Relaxed structures from a DFT study of Al(CH3)2Cl adsorbed on Al-terminated RuAl(100) precovered with 22.3 Ru per nm²

They can include metastable forms and reference structures, such as a clean host or a free molecule. Learned potentials proposed many of the starting structures, and made any amorphous part.

A slab (Al48Ru60, net moment 11.4 μB), relaxed in rev-vdW-DF2 with the first 48 atoms held:
108
Lattice="10.7907 0 0 -4.1503 9.9606 0 0 0 25" pbc="T T F"
Al 0 0 6
Al 4.15 0.83 6
Al 8.3 1.66 6
Al 1.66 2.49 6
Al 5.81 3.32 6
Al -0.83 4.15 6
Al 3.32 4.98 6
Al 7.471 5.81 6
Al 0.83 6.64 6
Al 4.98 7.471 6
Al -1.66 8.3 6
Al 2.49 9.131 6
Ru 2.075 0.415 7.496
Ru 6.225 1.245 7.496
Ru -0.415 2.075 7.496
Ru 3.735 2.905 7.496
Ru 7.886 3.735 7.496
Ru 1.245 4.565 7.496
Ru 5.395 5.395 7.496
Ru -1.245 6.225 7.496
Ru 2.905 7.056 7.496
Ru 7.055 7.886 7.496
Ru 0.415 8.716 7.496
Ru 4.565 9.546 7.496
Al 0 0 8.993
Al 4.15 0.83 8.993
Al 8.3 1.66 8.993
Al 1.66 2.49 8.993
Al 5.81 3.32 8.993
Al -0.83 4.15 8.993
Al 3.32 4.98 8.993
Al 7.471 5.81 8.993
Al 0.83 6.64 8.993
Al 4.98 7.471 8.993
Al -1.66 8.3 8.993
Al 2.49 9.131 8.993
Ru 2.075 0.415 10.489
Ru 6.225 1.245 10.489
Ru -0.415 2.075 10.489
Ru 3.735 2.905 10.489
Ru 7.886 3.735 10.489
Ru 1.245 4.565 10.489
Ru 5.395 5.395 10.489
Ru -1.245 6.225 10.489
Ru 2.905 7.056 10.489
Ru 7.055 7.886 10.489
Ru 0.415 8.716 10.489
Ru 4.565 9.546 10.489
Al -0.001 0.001 11.97
Al 4.149 0.831 11.971
Al 8.299 1.661 11.97
Al 1.659 2.491 11.971
Al 5.809 3.321 11.97
Al -0.831 4.151 11.97
Al 3.319 4.981 11.97
Al 7.469 5.811 11.97
Al 0.829 6.641 11.97
Al 4.979 7.471 11.97
Al -1.661 8.301 11.97
Al 2.489 9.131 11.971
Ru 2.074 0.416 13.485
Ru 6.224 1.246 13.485
Ru -0.416 2.076 13.485
Ru 3.734 2.906 13.485
Ru 7.884 3.736 13.485
Ru 1.244 4.566 13.485
Ru 5.394 5.396 13.485
Ru -1.246 6.226 13.485
Ru 2.904 7.056 13.485
Ru 7.054 7.886 13.485
Ru 0.414 8.716 13.485
Ru 4.564 9.546 13.485
Al 10.789 0.001 14.9
Al 4.148 0.831 14.901
Al 8.298 1.661 14.9
Al 1.658 2.491 14.9
Al 5.809 3.322 14.9
Al -0.832 4.151 14.9
Al 3.318 4.982 14.9
Al 7.468 5.812 14.899
Al 0.828 6.641 14.9
Al 4.978 7.472 14.9
Al -1.663 8.301 14.899
Al 2.488 9.132 14.9
Ru 2.075 0.414 16.545
Ru 6.226 1.246 16.545
Ru -0.415 2.075 16.545
Ru 3.736 2.906 16.545
Ru 7.885 3.736 16.546
Ru 1.245 4.565 16.545
Ru 5.395 5.395 16.546
Ru -1.246 6.225 16.546
Ru 2.905 7.056 16.546
Ru 7.055 7.885 16.545
Ru 0.414 8.715 16.545
Ru 4.565 9.545 16.546
Ru 0 -0.001 18.016
Ru 4.15 0.83 18.015
Ru 8.3 1.66 18.016
Ru 1.66 2.49 18.016
Ru 5.81 3.32 18.017
Ru -0.83 4.15 18.017
Ru 3.32 4.98 18.016
Ru 7.47 5.81 18.017
Ru 0.829 6.64 18.016
Ru 4.98 7.47 18.016
Ru -1.661 8.3 18.017
Ru 2.489 9.131 18.016

A slab (Al48Ru60, net moment 3.1 μB), relaxed in rev-vdW-DF2 with the first 48 atoms held:
108
Lattice="10.7907 0 0 -4.1503 9.9606 0 0 0 25" pbc="T T F"
Al 0 0 6
Al 4.15 0.83 6
Al 8.3 1.66 6
Al 1.66 2.49 6
Al 5.81 3.32 6
Al -0.83 4.15 6
Al 3.32 4.98 6
Al 7.471 5.81 6
Al 0.83 6.64 6
Al 4.98 7.471 6
Al -1.66 8.3 6
Al 2.49 9.131 6
Ru 2.075 0.415 7.496
Ru 6.225 1.245 7.496
Ru -0.415 2.075 7.496
Ru 3.735 2.905 7.496
Ru 7.886 3.735 7.496
Ru 1.245 4.565 7.496
Ru 5.395 5.395 7.496
Ru -1.245 6.225 7.496
Ru 2.905 7.056 7.496
Ru 7.055 7.886 7.496
Ru 0.415 8.716 7.496
Ru 4.565 9.546 7.496
Al 0 0 8.993
Al 4.15 0.83 8.993
Al 8.3 1.66 8.993
Al 1.66 2.49 8.993
Al 5.81 3.32 8.993
Al -0.83 4.15 8.993
Al 3.32 4.98 8.993
Al 7.471 5.81 8.993
Al 0.83 6.64 8.993
Al 4.98 7.471 8.993
Al -1.66 8.3 8.993
Al 2.49 9.131 8.993
Ru 2.075 0.415 10.489
Ru 6.225 1.245 10.489
Ru -0.415 2.075 10.489
Ru 3.735 2.905 10.489
Ru 7.886 3.735 10.489
Ru 1.245 4.565 10.489
Ru 5.395 5.395 10.489
Ru -1.245 6.225 10.489
Ru 2.905 7.056 10.489
Ru 7.055 7.886 10.489
Ru 0.415 8.716 10.489
Ru 4.565 9.546 10.489
Al 3.338 4.969 11.942
Al 4.156 0.834 11.986
Al 8.303 1.658 11.97
Al 1.676 2.473 11.965
Al 5.828 3.308 11.975
Al -0.859 4.154 11.966
Al 7.469 5.803 11.986
Al 0.787 6.67 11.95
Al 5.003 7.463 11.965
Al -1.681 8.314 11.992
Al 2.475 9.156 11.966
Al -4.122 9.942 11.99
Ru 1.225 4.596 13.395
Ru 2.87 7.063 13.395
Ru 6.256 1.25 13.528
Ru -0.399 2.062 13.466
Ru 3.77 2.905 13.487
Ru 7.893 3.704 13.528
Ru 5.409 5.363 13.487
Ru -1.287 6.25 13.51
Ru 0.376 8.745 13.51
Ru 4.584 9.536 13.466
Ru 2.095 0.424 13.56
Ru 7.055 7.864 13.56
Al 1.673 2.586 14.79
Al -0.795 4.169 14.831
Al 3.267 5.016 14.762
Al 0.788 6.668 14.833
Al 4.897 7.422 14.791
Al 2.486 9.091 14.831
Al 10.788 0.002 14.941
Al 8.408 1.589 14.914
Al 4.226 0.883 14.961
Al 5.841 3.3 14.969
Al 7.451 5.72 14.96
Al -1.701 8.328 15.001
Ru -0.192 2.285 16.539
Ru 3.538 3.166 16.544
Ru 1.239 4.667 16.453
Ru 5.08 5.476 16.544
Ru 2.809 7.021 16.453
Ru 4.457 9.258 16.538
Ru 2.152 0.796 16.575
Ru 6.516 1.038 16.606
Ru 8.188 3.547 16.606
Ru -1.216 6.14 16.587
Ru 6.734 7.668 16.575
Ru 0.506 8.721 16.587
Ru 5.841 3.3 17.535
Ru -1.829 8.413 17.569
Ru -4.079 9.913 17.553
Ru 4.318 1.071 17.721
Ru 7.313 5.563 17.723
Ru 8.653 1.425 17.924
Ru 0.848 6.629 18.039
Ru -0.605 4.199 18.121
Ru 2.532 8.903 18.121
Ru 1.671 2.865 18.212
Ru 3.1 5.127 18.153
Ru 4.639 7.317 18.212

A slab (Al48Ru60, net moment 3 μB), relaxed in rev-vdW-DF2 with the first 48 atoms held:
108
Lattice="10.7907 0 0 -4.1503 9.9606 0 0 0 25" pbc="T T F"
Al 0 0 6
Al 4.15 0.83 6
Al 8.3 1.66 6
Al 1.66 2.49 6
Al 5.81 3.32 6
Al -0.83 4.15 6
Al 3.32 4.98 6
Al 7.471 5.81 6
Al 0.83 6.64 6
Al 4.98 7.471 6
Al -1.66 8.3 6
Al 2.49 9.131 6
Ru 2.075 0.415 7.496
Ru 6.225 1.245 7.496
Ru -0.415 2.075 7.496
Ru 3.735 2.905 7.496
Ru 7.886 3.735 7.496
Ru 1.245 4.565 7.496
Ru 5.395 5.395 7.496
Ru -1.245 6.225 7.496
Ru 2.905 7.056 7.496
Ru 7.055 7.886 7.496
Ru 0.415 8.716 7.496
Ru 4.565 9.546 7.496
Al 0 0 8.993
Al 4.15 0.83 8.993
Al 8.3 1.66 8.993
Al 1.66 2.49 8.993
Al 5.81 3.32 8.993
Al -0.83 4.15 8.993
Al 3.32 4.98 8.993
Al 7.471 5.81 8.993
Al 0.83 6.64 8.993
Al 4.98 7.471 8.993
Al -1.66 8.3 8.993
Al 2.49 9.131 8.993
Ru 2.075 0.415 10.489
Ru 6.225 1.245 10.489
Ru -0.415 2.075 10.489
Ru 3.735 2.905 10.489
Ru 7.886 3.735 10.489
Ru 1.245 4.565 10.489
Ru 5.395 5.395 10.489
Ru -1.245 6.225 10.489
Ru 2.905 7.056 10.489
Ru 7.055 7.886 10.489
Ru 0.415 8.716 10.489
Ru 4.565 9.546 10.489
Al -4.133 9.949 11.941
Al 4.149 0.823 11.985
Al 8.257 1.689 11.95
Al 1.683 2.483 11.964
Al 5.79 3.334 11.992
Al -0.845 4.176 11.966
Al 3.349 4.961 11.99
Al 7.476 5.814 11.985
Al 0.833 6.639 11.97
Al 4.995 7.452 11.964
Al -1.642 8.289 11.975
Al 2.461 9.135 11.966
Ru -0.451 2.083 13.394
Ru 4.545 9.576 13.394
Ru 2.089 0.383 13.487
Ru 6.183 1.27 13.51
Ru 7.847 3.765 13.51
Ru 1.263 4.556 13.466
Ru -1.214 6.231 13.528
Ru 2.921 7.042 13.466
Ru 7.09 7.885 13.487
Ru 0.422 8.685 13.528
Ru 3.735 2.883 13.561
Ru 5.416 5.404 13.561
Al 10.738 0.035 14.761
Al 8.258 1.688 14.832
Al 1.576 2.442 14.789
Al -0.835 4.111 14.832
Al 4.993 7.566 14.789
Al 2.525 9.15 14.832
Al 3.317 4.982 14.94
Al 0.938 6.569 14.914
Al 4.131 0.738 14.962
Al 5.769 3.347 15.003
Al 7.548 5.864 14.962
Al -1.629 8.28 14.969
Ru 1.758 0.498 16.543
Ru -0.512 2.04 16.453
Ru 1.138 4.277 16.538
Ru 3.13 7.265 16.538
Ru 6.858 8.146 16.543
Ru 4.56 9.649 16.453
Ru 6.256 1.16 16.588
Ru 3.412 2.688 16.573
Ru 7.976 3.74 16.588
Ru 5.472 5.777 16.574
Ru -0.951 6.019 16.608
Ru 0.718 8.523 16.608
Ru -1.631 8.281 17.534
Ru 5.639 3.434 17.569
Ru 3.392 4.933 17.553
Ru 3.993 0.582 17.717
Ru 7.639 6.051 17.717
Ru 1.187 6.402 17.926
Ru 8.319 1.648 18.04
Ru -0.787 3.922 18.121
Ru 2.718 9.178 18.121
Ru 10.573 0.145 18.152
Ru 1.316 2.337 18.213
Ru 4.99 7.847 18.213

A slab (Al49C2ClH6Ru60, net moment 6.9 μB), relaxed in rev-vdW-DF2 with the first 48 atoms held:
118
Lattice="10.7907 0 0 -4.1503 9.9606 0 0 0 30" pbc="T T F"
Al 0 0 6
Al 4.15 0.83 6
Al 8.3 1.66 6
Al 1.66 2.49 6
Al 5.81 3.32 6
Al -0.83 4.15 6
Al 3.32 4.98 6
Al 7.471 5.81 6
Al 0.83 6.64 6
Al 4.98 7.471 6
Al -1.66 8.3 6
Al 2.49 9.131 6
Ru 2.075 0.415 7.496
Ru 6.225 1.245 7.496
Ru -0.415 2.075 7.496
Ru 3.735 2.905 7.496
Ru 7.886 3.735 7.496
Ru 1.245 4.565 7.496
Ru 5.395 5.395 7.496
Ru -1.245 6.225 7.496
Ru 2.905 7.056 7.496
Ru 7.055 7.886 7.496
Ru 0.415 8.716 7.496
Ru 4.565 9.546 7.496
Al 0 0 8.993
Al 4.15 0.83 8.993
Al 8.3 1.66 8.993
Al 1.66 2.49 8.993
Al 5.81 3.32 8.993
Al -0.83 4.15 8.993
Al 3.32 4.98 8.993
Al 7.471 5.81 8.993
Al 0.83 6.64 8.993
Al 4.98 7.471 8.993
Al -1.66 8.3 8.993
Al 2.49 9.131 8.993
Ru 2.075 0.415 10.489
Ru 6.225 1.245 10.489
Ru -0.415 2.075 10.489
Ru 3.735 2.905 10.489
Ru 7.886 3.735 10.489
Ru 1.245 4.565 10.489
Ru 5.395 5.395 10.489
Ru -1.245 6.225 10.489
Ru 2.905 7.056 10.489
Ru 7.055 7.886 10.489
Ru 0.415 8.716 10.489
Ru 4.565 9.546 10.489
Al 10.786 0.002 11.97
Al 4.156 0.826 11.967
Al 8.299 1.658 11.973
Al 1.655 2.494 11.968
Al 5.814 3.318 11.97
Al -0.829 4.152 11.971
Al 3.317 4.983 11.97
Al 7.475 5.809 11.969
Al 0.831 6.639 11.973
Al 4.975 7.474 11.968
Al -1.657 8.298 11.97
Al 2.491 9.13 11.973
Ru 2.077 0.421 13.47
Ru 6.226 1.244 13.489
Ru -0.419 2.08 13.488
Ru 3.732 2.902 13.469
Ru 7.891 3.733 13.486
Ru 1.244 4.564 13.494
Ru 5.397 5.398 13.472
Ru -1.242 6.223 13.493
Ru 2.904 7.055 13.494
Ru 7.051 7.884 13.477
Ru 0.42 8.713 13.489
Ru 4.563 9.545 13.493
Al 0.012 0.005 14.886
Al 4.144 0.836 14.89
Al 8.298 1.66 14.912
Al 1.662 2.489 14.901
Al 5.802 3.334 14.883
Al -0.833 4.152 14.92
Al 3.33 4.961 14.889
Al 7.469 5.802 14.898
Al 0.833 6.641 14.912
Al 4.985 7.466 14.896
Al -1.671 8.309 14.876
Al 2.491 9.129 14.922
Ru 2.074 0.418 16.527
Ru 6.182 1.301 16.509
Ru 5.387 5.398 16.522
Ru -1.265 6.271 16.546
Ru 2.94 6.999 16.543
Ru 7.067 7.894 16.539
Ru 0.364 8.736 16.537
Ru 4.607 9.553 16.545
Ru -0.41 2.061 16.552
Ru 3.754 2.878 16.561
Ru 7.856 3.702 16.557
Ru 1.282 4.555 16.554
Ru 2.479 9.155 17.899
Ru 1.66 2.482 18.025
Ru -0.821 4.18 17.963
Ru 3.339 4.96 18.037
Ru 7.46 5.82 18.002
Ru 0.83 6.642 17.985
Ru 5.009 7.461 18.016
Ru -1.686 8.325 18.032
Ru -4.121 9.953 18.022
Ru 4.109 0.79 18.123
Ru 8.308 1.625 18.099
Ru 5.8 3.375 18.088
Al 6.264 1.285 19.442
C 5.815 3.555 20.226
C 8.346 1.51 20.296
H 9.128 0.752 20.44
H 6.578 4.325 20.429
H 4.814 3.938 20.48
Cl 4.367 0.592 20.555
H 8.688 2.504 20.614
H 6.001 2.764 20.989
H 7.586 1.206 21.065

A slab (Al49C2ClH6Ru60, net moment 2.5 μB), relaxed in rev-vdW-DF2 with the first 48 atoms held:
118
Lattice="10.7907 0 0 -4.1503 9.9606 0 0 0 30" pbc="T T F"
Al 0 0 6
Al 4.15 0.83 6
Al 8.3 1.66 6
Al 1.66 2.49 6
Al 5.81 3.32 6
Al -0.83 4.15 6
Al 3.32 4.98 6
Al 7.471 5.81 6
Al 0.83 6.64 6
Al 4.98 7.471 6
Al -1.66 8.3 6
Al 2.49 9.131 6
Ru 2.075 0.415 7.496
Ru 6.225 1.245 7.496
Ru -0.415 2.075 7.496
Ru 3.735 2.905 7.496
Ru 7.886 3.735 7.496
Ru 1.245 4.565 7.496
Ru 5.395 5.395 7.496
Ru -1.245 6.225 7.496
Ru 2.905 7.056 7.496
Ru 7.055 7.886 7.496
Ru 0.415 8.716 7.496
Ru 4.565 9.546 7.496
Al 0 0 8.993
Al 4.15 0.83 8.993
Al 8.3 1.66 8.993
Al 1.66 2.49 8.993
Al 5.81 3.32 8.993
Al -0.83 4.15 8.993
Al 3.32 4.98 8.993
Al 7.471 5.81 8.993
Al 0.83 6.64 8.993
Al 4.98 7.471 8.993
Al -1.66 8.3 8.993
Al 2.49 9.131 8.993
Ru 2.075 0.415 10.489
Ru 6.225 1.245 10.489
Ru -0.415 2.075 10.489
Ru 3.735 2.905 10.489
Ru 7.886 3.735 10.489
Ru 1.245 4.565 10.489
Ru 5.395 5.395 10.489
Ru -1.245 6.225 10.489
Ru 2.905 7.056 10.489
Ru 7.055 7.886 10.489
Ru 0.415 8.716 10.489
Ru 4.565 9.546 10.489
Al -1.65 8.294 11.942
Al 10.747 0.029 11.957
Al 4.17 0.82 11.964
Al 8.286 1.67 11.991
Al 1.646 2.511 11.964
Al 5.842 3.301 11.986
Al -0.826 4.155 11.984
Al 3.325 4.978 11.965
Al 7.486 5.795 11.965
Al 0.845 6.631 11.97
Al 4.954 7.474 11.966
Al 2.488 9.123 11.985
Ru 2.037 0.423 13.407
Ru 7.032 7.917 13.405
Ru -0.449 2.104 13.516
Ru 3.761 2.893 13.46
Ru 1.274 4.573 13.514
Ru 5.415 5.377 13.466
Ru -1.215 6.237 13.482
Ru 2.909 7.024 13.52
Ru 0.417 8.684 13.485
Ru 4.524 9.563 13.516
Ru 6.231 1.222 13.551
Ru 7.909 3.74 13.557
Al 4.086 0.783 14.793
Al 1.667 2.463 14.821
Al 7.485 5.895 14.793
Al 5.01 7.474 14.83
Al -1.728 8.348 14.782
Al 10.743 0.029 14.865
Al 5.819 3.308 14.946
Al -0.752 4.234 14.945
Al 3.42 4.907 14.894
Al 8.27 1.676 14.997
Al 0.855 6.623 14.959
Al 2.447 9.029 14.95
Ru 2.011 0.427 16.455
Ru 3.656 2.651 16.507
Ru 5.606 5.562 16.526
Ru -1.448 6.494 16.533
Ru 7.026 7.95 16.47
Ru 5.942 0.991 16.59
Ru -0.299 2.192 16.568
Ru 7.999 4.081 16.573
Ru 1.537 4.367 16.599
Ru 3.191 6.84 16.596
Ru 0.09 8.808 16.552
Ru 4.508 9.407 16.574
Ru 0.857 6.618 17.527
Ru 8.162 1.753 17.566
Ru 5.915 3.251 17.581
Ru -0.651 4.436 17.788
Ru 2.304 8.834 17.793
Ru 10.758 0.048 17.922
Ru 3.663 4.752 17.955
Ru 1.715 2.32 18.147
Ru 5.149 7.474 18.113
Ru 3.878 0.728 18.199
Ru 7.473 6.079 18.175
Ru -1.893 8.456 18.193
H -0.806 7.522 20.055
Al -3.067 9.875 20.111
Cl 2.835 1.673 20.256
C -1.669 8.146 20.355
H -2.393 7.492 20.867
H -1.244 8.856 21.09
C 0.303 0.021 21.906
H -0.263 0.958 22.016
H 6.236 9.15 22.06
H -3.089 9.94 22.702

A slab (Al49C2ClH6Ru60, net moment 7 μB), relaxed in rev-vdW-DF2 with the first 48 atoms held:
118
Lattice="10.7907 0 0 -4.1503 9.9606 0 0 0 30" pbc="T T F"
Al 0 0 6
Al 4.15 0.83 6
Al 8.3 1.66 6
Al 1.66 2.49 6
Al 5.81 3.32 6
Al -0.83 4.15 6
Al 3.32 4.98 6
Al 7.471 5.81 6
Al 0.83 6.64 6
Al 4.98 7.471 6
Al -1.66 8.3 6
Al 2.49 9.131 6
Ru 2.075 0.415 7.496
Ru 6.225 1.245 7.496
Ru -0.415 2.075 7.496
Ru 3.735 2.905 7.496
Ru 7.886 3.735 7.496
Ru 1.245 4.565 7.496
Ru 5.395 5.395 7.496
Ru -1.245 6.225 7.496
Ru 2.905 7.056 7.496
Ru 7.055 7.886 7.496
Ru 0.415 8.716 7.496
Ru 4.565 9.546 7.496
Al 0 0 8.993
Al 4.15 0.83 8.993
Al 8.3 1.66 8.993
Al 1.66 2.49 8.993
Al 5.81 3.32 8.993
Al -0.83 4.15 8.993
Al 3.32 4.98 8.993
Al 7.471 5.81 8.993
Al 0.83 6.64 8.993
Al 4.98 7.471 8.993
Al -1.66 8.3 8.993
Al 2.49 9.131 8.993
Ru 2.075 0.415 10.489
Ru 6.225 1.245 10.489
Ru -0.415 2.075 10.489
Ru 3.735 2.905 10.489
Ru 7.886 3.735 10.489
Ru 1.245 4.565 10.489
Ru 5.395 5.395 10.489
Ru -1.245 6.225 10.489
Ru 2.905 7.056 10.489
Ru 7.055 7.886 10.489
Ru 0.415 8.716 10.489
Ru 4.565 9.546 10.489
Al 0 0 11.972
Al 4.147 0.83 11.97
Al 8.303 1.657 11.969
Al 1.66 2.49 11.972
Al 5.808 3.322 11.969
Al -0.826 4.149 11.969
Al 3.319 4.981 11.971
Al 7.468 5.812 11.969
Al 0.833 6.639 11.971
Al 4.98 7.471 11.97
Al -1.662 8.303 11.97
Al 2.492 9.129 11.971
Ru 2.072 0.417 13.493
Ru 6.224 1.245 13.477
Ru -0.411 2.073 13.49
Ru 3.733 2.908 13.486
Ru 7.885 3.736 13.473
Ru 1.25 4.565 13.489
Ru 5.389 5.399 13.481
Ru -1.246 6.226 13.477
Ru 2.91 7.052 13.487
Ru 7.052 7.886 13.485
Ru 0.417 8.714 13.484
Ru 4.567 9.541 13.489
Al 4.152 0.834 14.89
Al 8.294 1.663 14.883
Al 1.67 2.492 14.914
Al 5.809 3.333 14.893
Al -0.836 4.154 14.883
Al 3.326 4.98 14.923
Al 7.459 5.807 14.893
Al 0.837 6.647 14.898
Al 4.983 7.465 14.923
Al -1.663 8.296 14.889
Al 2.487 9.121 14.899
Al 6.642 9.95 14.913
Ru 2.105 0.392 16.549
Ru 6.213 1.262 16.531
Ru -0.432 2.085 16.542
Ru 7.88 3.738 16.51
Ru 1.193 4.584 16.518
Ru 5.4 5.392 16.549
Ru -1.264 6.23 16.53
Ru 0.4 8.725 16.541
Ru 4.53 9.586 16.518
Ru 3.8 2.902 16.562
Ru 2.921 7.045 16.576
Ru 7.083 7.828 16.562
Ru 4.165 0.809 18.032
Ru 8.281 1.674 18.002
Ru 1.663 2.489 17.959
Ru -0.851 4.162 18.002
Ru 0.8 6.653 18.004
Ru -1.635 8.293 18.034
Ru 2.466 9.154 18.003
Ru -4.149 9.958 17.963
Ru 5.873 3.293 18.102
Ru 3.224 4.906 18.081
Ru 7.519 5.765 18.102
Ru 5.013 7.587 18.082
Al 5.125 5.574 19.399
Cl 6.869 4.416 20.272
C 3.217 4.863 20.286
C 5.046 7.609 20.288
H 2.812 3.855 20.449
H 5.812 8.381 20.447
H 2.486 5.628 20.584
H 4.055 7.978 20.59
H 4.03 4.919 21.058
H 5.323 6.843 21.061

A slab (Al49C2ClH6Ru60, net moment 6.9 μB), relaxed in rev-vdW-DF2 with the first 48 atoms held:
118
Lattice="10.7907 0 0 -4.1503 9.9606 0 0 0 30" pbc="T T F"
Al 0 0 6
Al 4.15 0.83 6
Al 8.3 1.66 6
Al 1.66 2.49 6
Al 5.81 3.32 6
Al -0.83 4.15 6
Al 3.32 4.98 6
Al 7.471 5.81 6
Al 0.83 6.64 6
Al 4.98 7.471 6
Al -1.66 8.3 6
Al 2.49 9.131 6
Ru 2.075 0.415 7.496
Ru 6.225 1.245 7.496
Ru -0.415 2.075 7.496
Ru 3.735 2.905 7.496
Ru 7.886 3.735 7.496
Ru 1.245 4.565 7.496
Ru 5.395 5.395 7.496
Ru -1.245 6.225 7.496
Ru 2.905 7.056 7.496
Ru 7.055 7.886 7.496
Ru 0.415 8.716 7.496
Ru 4.565 9.546 7.496
Al 0 0 8.993
Al 4.15 0.83 8.993
Al 8.3 1.66 8.993
Al 1.66 2.49 8.993
Al 5.81 3.32 8.993
Al -0.83 4.15 8.993
Al 3.32 4.98 8.993
Al 7.471 5.81 8.993
Al 0.83 6.64 8.993
Al 4.98 7.471 8.993
Al -1.66 8.3 8.993
Al 2.49 9.131 8.993
Ru 2.075 0.415 10.489
Ru 6.225 1.245 10.489
Ru -0.415 2.075 10.489
Ru 3.735 2.905 10.489
Ru 7.886 3.735 10.489
Ru 1.245 4.565 10.489
Ru 5.395 5.395 10.489
Ru -1.245 6.225 10.489
Ru 2.905 7.056 10.489
Ru 7.055 7.886 10.489
Ru 0.415 8.716 10.489
Ru 4.565 9.546 10.489
Al 4.149 0.828 11.973
Al 8.295 1.664 11.968
Al 1.663 2.488 11.97
Al 5.812 3.322 11.971
Al -0.833 4.153 11.97
Al 3.325 4.979 11.969
Al 7.471 5.809 11.973
Al 0.825 6.644 11.968
Al 4.983 7.468 11.97
Al -1.659 8.3 11.973
Al 2.486 9.133 11.97
Al -4.145 9.957 11.968
Ru 2.076 0.414 13.489
Ru 6.222 1.25 13.488
Ru -0.418 2.072 13.47
Ru 3.741 2.904 13.485
Ru 7.884 3.734 13.494
Ru 1.247 4.568 13.473
Ru 5.398 5.393 13.493
Ru -1.246 6.225 13.493
Ru 2.901 7.054 13.478
Ru 7.061 7.883 13.489
Ru 0.413 8.715 13.493
Ru 4.567 9.552 13.471
Al 10.785 0.005 14.89
Al 4.148 0.83 14.911
Al 8.302 1.659 14.901
Al 1.652 2.504 14.884
Al 5.807 3.322 14.918
Al -0.821 4.131 14.89
Al 3.319 4.972 14.899
Al 7.473 5.81 14.911
Al 0.834 6.637 14.897
Al 4.97 7.479 14.877
Al -1.66 8.299 14.921
Al 2.502 9.135 14.886
Ru 2.033 0.47 16.51
Ru 1.237 4.568 16.523
Ru 5.378 5.438 16.546
Ru -1.213 6.171 16.542
Ru 2.917 7.064 16.539
Ru 7.007 7.904 16.537
Ru 0.455 8.724 16.545
Ru 4.565 9.549 16.528
Ru 6.229 1.233 16.551
Ru -0.396 2.047 16.562
Ru 3.707 2.872 16.556
Ru 7.919 3.725 16.553
Ru -1.67 8.325 17.903
Ru 8.299 1.653 18.024
Ru 5.819 3.349 17.967
Ru -0.814 4.131 18.034
Ru 3.311 4.989 18.001
Ru 7.471 5.812 17.988
Ru 0.857 6.633 18.015
Ru 4.955 7.493 18.03
Ru 2.518 9.124 18.021
Ru 4.159 0.796 18.1
Ru 1.652 2.546 18.088
Ru 6.601 9.919 18.123
Al 2.115 0.457 19.445
C 1.665 2.725 20.227
C 4.188 0.675 20.299
H 2.432 3.491 20.432
H 0.825 9.883 20.439
H 0.665 3.112 20.479
H 4.525 1.671 20.621
Cl -3.931 9.72 20.555
H 1.845 1.933 20.99
H 3.43 0.362 21.068

A slab (Al49C2ClH6Ru60, net moment 6.9 μB), relaxed in rev-vdW-DF2 with the first 48 atoms held:
118
Lattice="10.7907 0 0 -4.1503 9.9606 0 0 0 30" pbc="T T F"
Al 0 0 6
Al 4.15 0.83 6
Al 8.3 1.66 6
Al 1.66 2.49 6
Al 5.81 3.32 6
Al -0.83 4.15 6
Al 3.32 4.98 6
Al 7.471 5.81 6
Al 0.83 6.64 6
Al 4.98 7.471 6
Al -1.66 8.3 6
Al 2.49 9.131 6
Ru 2.075 0.415 7.496
Ru 6.225 1.245 7.496
Ru -0.415 2.075 7.496
Ru 3.735 2.905 7.496
Ru 7.886 3.735 7.496
Ru 1.245 4.565 7.496
Ru 5.395 5.395 7.496
Ru -1.245 6.225 7.496
Ru 2.905 7.056 7.496
Ru 7.055 7.886 7.496
Ru 0.415 8.716 7.496
Ru 4.565 9.546 7.496
Al 0 0 8.993
Al 4.15 0.83 8.993
Al 8.3 1.66 8.993
Al 1.66 2.49 8.993
Al 5.81 3.32 8.993
Al -0.83 4.15 8.993
Al 3.32 4.98 8.993
Al 7.471 5.81 8.993
Al 0.83 6.64 8.993
Al 4.98 7.471 8.993
Al -1.66 8.3 8.993
Al 2.49 9.131 8.993
Ru 2.075 0.415 10.489
Ru 6.225 1.245 10.489
Ru -0.415 2.075 10.489
Ru 3.735 2.905 10.489
Ru 7.886 3.735 10.489
Ru 1.245 4.565 10.489
Ru 5.395 5.395 10.489
Ru -1.245 6.225 10.489
Ru 2.905 7.056 10.489
Ru 7.055 7.886 10.489
Ru 0.415 8.716 10.489
Ru 4.565 9.546 10.489
Al 0 0 11.969
Al 4.15 0.83 11.969
Al 8.298 1.662 11.972
Al 1.659 2.49 11.97
Al 5.813 3.318 11.972
Al -0.831 4.152 11.97
Al 3.321 4.98 11.969
Al 7.472 5.811 11.97
Al 0.829 6.64 11.971
Al 4.981 7.47 11.97
Al -1.661 8.3 11.972
Al 2.49 9.13 11.969
Ru 2.075 0.417 13.483
Ru 6.223 1.239 13.484
Ru -0.417 2.076 13.482
Ru 3.737 2.901 13.481
Ru 7.887 3.738 13.489
Ru 1.246 4.565 13.485
Ru 5.398 5.393 13.482
Ru -1.245 6.228 13.49
Ru 2.907 7.056 13.482
Ru 7.054 7.887 13.488
Ru 0.417 8.719 13.482
Ru 4.563 9.546 13.481
Al 10.783 0.003 14.89
Al 4.148 0.829 14.91
Al 8.291 1.656 14.903
Al 1.662 2.491 14.899
Al 5.813 3.306 14.905
Al -0.825 4.148 14.9
Al 3.325 4.971 14.883
Al 7.465 5.815 14.901
Al 0.83 6.654 14.897
Al 4.978 7.475 14.901
Al -1.65 8.307 14.901
Al 2.492 9.126 14.91
Ru 2.042 0.414 16.523
Ru 6.215 1.205 16.541
Ru -0.434 2.051 16.542
Ru 7.891 3.742 16.519
Ru 1.259 4.578 16.538
Ru 5.371 5.37 16.542
Ru -1.236 6.236 16.545
Ru 2.911 7.008 16.518
Ru 7.051 7.901 16.541
Ru 3.768 2.914 16.553
Ru 0.428 8.738 16.571
Ru 4.56 9.585 16.562
Ru 1.656 2.499 17.994
Ru -0.811 4.148 17.976
Ru 3.305 4.973 18.037
Ru 7.459 5.826 17.971
Ru 0.837 6.629 18.009
Ru 4.977 7.468 17.995
Ru -1.677 8.305 18.002
Ru -4.142 9.951 18.032
Ru 4.059 0.86 18.087
Ru 8.281 1.709 18.089
Ru 5.848 3.324 18.084
Ru 2.551 9.022 18.095
Al 6.07 1.097 19.446
H 8.342 2.779 19.916
C 7.215 2.723 20.034
H 6.892 3.798 19.959
C 3.991 0.945 20.273
H 3.207 1.702 20.422
Cl 2.651 9.152 20.517
H -0.507 9.91 20.581
H 4.753 1.226 21.049
H 7.07 2.447 21.097
